Simulation summary

Calculations on monoclinic ordered Sn1.5Si1.5P4 (space group Pm) with DFT (PBEsol) yield a near-Fermi-level density of states (DOS, window half-width ≈ 0.4 eV) of 0.197 states/eV per atom. With WC, we obtain for monoclinic GaAu2Te3 (space group Cc) a near-Fermi-level density of states (DOS, window half-width ≈ 0.4 eV) of 0.374 states/eV per atom. With HSE06 hybrid DFT, we obtain for trigonal CrNb3Zr2N6 (space group P3m1) a near-Fermi-level density of states (DOS, window half-width ≈ 0.4 eV) of 0.297 states/eV per atom, a spin polarization around the Fermi energy of -11.21 % and a largest local spin magnetic moment μ_spin of 2.416 μB. With DFT (PBEsol), we obtain for tetragonal Au5Ag3Nb4 (space group I4mm) a near-Fermi-level density of states (DOS, window half-width ≈ 0.4 eV) of 0.480 states/eV per atom. Calculations on ZrTi3Co2Ni2Ge4 (space group Pm) with DFT-LDA yield a near-Fermi-level density of states (DOS, window half-width ≈ 0.4 eV) of 0.757 states/eV per atom. Calculations on hexagonal MoWTa2Se8 (space group P-6m2) (-0.8% strain applied along the [11-20] axis) with rev-vdW-DF2 yield a near-Fermi-level density of states (DOS, window half-width ≈ 0.4 eV) of 0.381 states/eV per atom, a strain-induced change in total energy of 0.721 meV per atom and a stress along the uniaxial loading direction (positive for tension) of -1.254 GPa. Calculations on monoclinic InAg6Ni3Sb (space group Cm) (ε = +1% along [010], all other strain components zero) with r2SCAN meta-GGA yield a near-Fermi-level density of states (DOS, window half-width ≈ 0.4 eV) of 0.498 states/eV per atom. Calculations on rhombohedral Pd2Co7La3 (space group R-3m) with PBEsol+SOC yield a near-Fermi-level density of states (DOS, window half-width ≈ 0.4 eV) of 1.196 states/eV per atom, a largest local spin magnetic moment μ_spin of 1.353 μB and a magnitude of the largest atomic orbital magnetic moment of 0.098 μB. Calculations on trigonal Sn4Cu (space group P3_121) with BEEF-vdW yield a near-Fermi-level density of states (DOS, window half-width ≈ 0.4 eV) of 0.491 states/eV per atom. Calculations on monoclinic ordered In0.625Ga0.375As (space group C2/m) with OFR2 (remark: doubtful) yield a near-Fermi-level density of states (DOS, window half-width ≈ 0.4 eV) of 0.491 states/eV per atom. Calculations on hexagonal Ni6TiGe6 (space group P6/mmm) with r2SCAN+rVV10 yield a near-Fermi-level density of states (DOS, window half-width ≈ 0.4 eV) of 0.559 states/eV per atom, a spin polarization around the Fermi energy of -3.77 % and a largest local spin magnetic moment μ_spin of 0.703 μB. With DFT (PBEsol), we obtain for cubic Cu16Rh4TiTa3 (space group P-43m) (at 8 GPa) a near-Fermi-level density of states (DOS, window half-width ≈ 0.4 eV) of 0.463 states/eV per atom. Calculations on monoclinic In4PdNi3Sr4 (space group Pm) with DFT (PBEsol) yield a near-Fermi-level density of states (DOS, window half-width ≈ 0.4 eV) of 0.621 states/eV per atom. Calculations on tetragonal ReW3O12 (space group I4mm) with EV93 yield a near-Fermi-level density of states (DOS, window half-width ≈ 0.4 eV) of 0.161 states/eV per atom. Calculations on trigonal SnPdV6 (space group P3) with HSEsol yield a near-Fermi-level density of states (DOS, window half-width ≈ 0.4 eV) of 0.793 states/eV per atom. With LAK, we obtain for orthorhombic Pt8WNb3 (space group Immm) a near-Fermi-level density of states (DOS, window half-width ≈ 0.4 eV) of 0.415 states/eV per atom.